{"formula": "scheelite-type rubidium metaperiodate", "xc": "DFT-r2SCAN", "G-modulus [GPa]": 11, "elastic modulus (E) [GPa]": 28}
{"formula": "NaMg2Cd2P3", "sg": "R-3m, No. 166", "xc": "DFT-PBEsol", "mean atomic volume [Å^3/atom]": 21.5}
{"formula": "Hf3Ge2B4", "sg": "P-6m2, No. 187", "case": "spin polarisation off", "xc": "DFT-PBE", "formation energy [eV/atom]": -0.74}
{"formula": "MgTcGe4", "sg": "I4/mcm, No. 140", "xc": "DFT-r2SCAN", "G-modulus [GPa]": 67, "elastic modulus (E) [GPa]": 162}
{"formula": "dicalcium plumbide", "sg": "Pnma, No. 62", "xc": "DFT-PBE", "ρ_calc [g/cm^3]": 4.80, "formation energy ΔE_cp relative to the most competing phases [meV atom⁻¹]": -78, "cohesive energy (E_coh) [eV/atom]": 2.81, "electronic density of states at the Fermi level N(E_F) [per eV per atom]": 0.04}
{"formula": "Ba3Cu2Cd2Sb4", "sg": "P-3m1", "xc": "r2SCAN+rVV10", "calculated VBM–CBM gap [eV]": 0.32}
{"formula": "Ca2FeO3Cl", "sg": "P4/nmm", "xc": "DFT-PBE", "net magnetic moment μ [Bohr magnetons per atom]": 0.00}
{"formula": "Ba2CaAs2", "sg": "Ibam, No. 72", "xc": "DFT-PBE", "calculated min. direct gap [eV]": 0.62}
{"formula": "thallium cobalt trichloride", "sg": "P63/mmc, No. 194", "xc": "PBEsol+DMFT at 600 K, paramagnetic", "largest equal-time local moment along one axis in DMFT [Bohr magnetons]": 2.89, "maximum persistent local moment μ_loc (one Cartesian component, paramagnetic DMFT) [Bohr magnetons]": 2.9, "calculated energy gap of the paramagnetic state from dynamical mean-field theory [eV]": 3.6}
{"formula": "majindeite (Mg2Mo3O8)", "xc": "r2SCAN+U", "net magnetic moment μ [Bohr magnetons per atom]": 0.00}
{"formula": "LiMg2Si", "sg": "Fm-3m, No. 225", "xc": "DFT-HSE06", "calculated VBM–CBM gap [eV]": 0.00}
{"formula": "Na2HgGeSe4", "sg": "I-4, No. 82", "xc": "DFT-r2SCAN", "net magnetic moment μ [Bohr magnetons per atom]": 0.00}
{"formula": "CsCaFeTe3", "sg": "Cmcm, No. 63", "xc": "r2SCAN+rVV10", "mean atomic volume [Å^3/atom]": 36.5}
{"formula": "KNi2O4", "sg": "P21/m", "xc": "r2SCAN+rVV10", "remark": "the magnetic order is undecided", "net magnetic moment μ [Bohr magnetons per atom]": 0.14}
{"formula": "LiPt2", "sg": "Fd-3m, No. 227", "xc": "DFT (LDA)", "net magnetic moment μ [Bohr magnetons per atom]": 0.00}
{"formula": "RhGe3P3", "sg": "R3m, No. 160", "xc": "DFT-r2SCAN", "mean atomic volume [Å^3/atom]": 18.3}
{"formula": "Ba3FeAuO4", "sg": "I4/mcm", "xc": "DFT-r2SCAN", "mean atomic volume [Å^3/atom]": 19.9}
{"formula": "La3SmAl2", "sg": "Pmc21, No. 26", "xc": "DFT-PBEsol", "formation energy [eV/atom]": -0.24}
{"formula": "AgSi2BP4", "sg": "I-42m, No. 121", "xc": "HSEsol", "calculated min. direct gap [eV]": 1.59, "ρ_calc [g/cm^3]": 3.73, "formation energy ΔE_cp relative to the most competing phases [meV atom⁻¹]": 69}
{"formula": "SrCa2Cl6", "sg": "C2/c", "xc": "DFT-HSE06", "calculated VBM–CBM gap [eV]": 6.43}
{"formula": "Ca2AlSbO6", "sg": "Fm-3m, No. 225", "xc": "DFT-PBE", "mean atomic volume [Å^3/atom]": 11.6}
{"formula": "MgTiBr4", "sg": "R-3m, No. 166", "xc": "r2SCAN+rVV10", "formation energy [eV/atom]": -1.54}
{"formula": "Mn2FeTe3", "sg": "Pmmn, No. 59", "xc": "r2SCAN+rVV10", "net magnetic moment μ [Bohr magnetons per atom]": 0.00}
{"formula": "Li4Zn2Si3", "sg": "I-4", "xc": "DFT-r2SCAN", "net magnetic moment μ [Bohr magnetons per atom]": 0.00}